Q: What does LAK on r2SCAN geometries give for amorphous InGaZnO4 of low density (5.53 g/cm³) (defect-free) (remark: such values missed their lab check; a learned potential made the glass)?
A: The ¹⁷O NMR quadrupolar coupling C_Q (mean absolute value, averaged over 8 melt-quench models) is 3.60 MHz, the average magnitude of the ¹⁷O quadrupole coupling constant C_Q, lowest of 8 melt-quenched structures is 3.46 MHz, the mean absolute ¹⁷O quadrupolar coupling constant C_Q (maximum of 8 quenched samples) is 3.72 MHz, the scatter (1σ) of the mean size of the quadrupole coupling C_Q of ¹⁷O (over 8 quenched samples) is 0.11 MHz, the mean size of the quadrupole coupling C_Q of ⁶⁷Zn (mean over 8 quenched samples) is 24.0 MHz and the mean size of the quadrupole coupling C_Q of ⁶⁷Zn (lowest of 8 quenched samples) is 21.7 MHz.